First-principles data

## AgPdIrLa2 (space group P4/nmm, no. 129)
r²SCAN results
EFG Vzz (Ir): 9.49 ×10²¹ V/m²
EFG asymmetry (Ir): 0.00
magnitude of the Ir quadrupole coupling constant: 187 MHz
highest NQR transition frequency for Ir: 93.6 MHz

## InAuTiZr (space group P4mm, no. 99)
r²SCAN results
EFG Vzz (Au): -22.6 ×10²¹ V/m²
EFG asymmetry (Au): 0.00
magnitude of the Au quadrupole coupling constant: 299 MHz
highest NQR transition frequency for Au: 150 MHz

## IrPbRbBr6 (space group P-31c, no. 163)
r2SCAN+rVV10 results
EFG Vzz (Ir): 1.74 ×10²¹ V/m²
EFG asymmetry (Ir): 0.00
magnitude of the Ir quadrupole coupling constant: 34.2 MHz
highest NQR transition frequency for Ir: 17.1 MHz

## In2PdIrSr (space group P4/nmm, no. 129)
r²SCAN results
EFG Vzz (Ir): -8.33 ×10²¹ V/m²
EFG asymmetry (Ir): 0.00

## AuMg3Ca (space group P21/m, no. 11)
r²SCAN results
EFG Vzz (Au): -18.9 ×10²¹ V/m²
EFG asymmetry (Au): 0.45

## AgPt2V (space group P4/mmm, no. 123)
r²SCAN results
EFG Vzz (Ag): 0.17 ×10²¹ V/m²
EFG asymmetry (Ag): 0.27

## Y3RhPt2Ga2Sn (space group Amm2)
r²SCAN results
EFG Vzz (Pt): 43.5 ×10²¹ V/m²
EFG asymmetry (Pt): 0.08

## Bi2PtMg6 (space group P-62m, no. 189)
r²SCAN results
EFG Vzz (Pt): 18.5 ×10²¹ V/m²
EFG asymmetry (Pt): 0.00
EFG Vzz (Bi): 4.89 ×10²¹ V/m²
magnitude of the Bi quadrupole coupling constant: 49.9 MHz
highest NQR transition frequency for Bi: 8.32 MHz

## Ti2IrPdCu2In2 (space group P-4m2)
r²SCAN results
EFG Vzz (Ir): -0.33 ×10²¹ V/m²
EFG asymmetry (Ir): 0.00

## RhCa2SrBa (space group P4/mmm, no. 123)
r²SCAN results
EFG Vzz (Ba): -1.24 ×10²¹ V/m²
magnitude of the Ba quadrupole coupling constant: 7.07 MHz
highest NQR transition frequency for Ba: 3.53 MHz

## Sn2AuZr (space group P4/nmm, no. 129)
r²SCAN results
EFG Vzz (Au): -2.27 ×10²¹ V/m²
EFG asymmetry (Au): 0.00

## Au2Ca3 (space group R-3, no. 148)
r²SCAN results
EFG Vzz (Au): -11.4 ×10²¹ V/m²
EFG asymmetry (Au): 0.69
magnitude of the Au quadrupole coupling constant: 151 MHz
highest NQR transition frequency for Au: 81.1 MHz